First-principles data

Q: What does r2SCAN+D3(BJ)-ATM give for AgCd$_{2}$AlS$_{4}$ in I$\bar{4}$2m?
A: The formation enthalpy is -0.9 eV atom⁻¹.

Task: estimate the HSE result for Ti$_{5}$Nb(010) in Amm2 (slab thickness = 9.8 Å).
Answer: work function Φ 3.3 eV

Task: estimate the optB86b-vdW result for Ti3Sn in Pm-3m.
Answer: density of states N(E) averaged over approximately E$_{F}$ ± 0.4 eV 1.526 states/eV per atom

Task: estimate the DFT-LDA result for MgCd$_{2}$Y$_{3}$Cu$_{3}$ in Amm2 (remark: doubtful: it includes the strain energy of another functional's geometry).
Answer: formation enthalpy -0.3 eV atom⁻¹

Task: estimate the GGA-PBEsol result for a (100) film of TiNiSi2 (about 11 Å thick (on the ordered crystal's own axes), with Hf for the outermost Ti).
Answer: work function Φ 4.3 eV

Q: What does WC give for Bi$_{\mathrm{Ge}}$ in Zn$_{2}$GeO$_{4}$ in I4$_{1}$/amd (substituted fraction x = 1/4) (remark: doubtful)?
A: The total spin moment per cell is 0.375 μB and the maximum local spin moment is 0.063 μB.

Q: What does r2SCAN+D3(BJ) give for Ba substituting for Nb in Ca2Nb2O7 in Fd-3m (1 in 8)?
A: The total spin moment per cell is 3 μB and the maximum local spin moment is 0.528 μB.

Q: What does HSE give for MnFe$_{3}$Ni in R3m (remark: doubtful: it includes the strain energy of another functional's geometry)?
A: The formation enthalpy is 0.5 eV atom⁻¹.

Task: estimate the GGA-PBEsol result for Sc$_{8}$TeS$_{3}$ in I4mm.
Answer: mass density 3.835 g cm⁻³, mean nearest-neighbor separation 2.620 Å, lattice constant a 5.295 Å, unit-cell parameter c 18.02 Å, avg. distance from S to its 6 NNs 2.667 Å and avg. distance from Te to its 6 NNs 2.761 Å

Q: What does PET-OMAD-S (machine-learned potential) give for Ti$_{12}$Al$_{2}$SnPb in P3m1?
A: The atomic volume is 17 Å3/atom.

Task: estimate the r2SCAN+SOC result for Pb$_{\mathrm{Sn}}$ in CaLaPt$_{4}$Sn$_{2}$ in P$\bar{6}$m2 (substituted fraction x = 1/8).
Answer: density of states N(E) averaged over approximately E$_{F}$ ± 0.4 eV 0.483 states/eV per atom

Q: What does r²SCAN give for the (001) surface of YAgS2 in P-421m (4.1 Å film)?
A: The E$_{vac}$ − E$_{CBM}$ is 3.3 eV.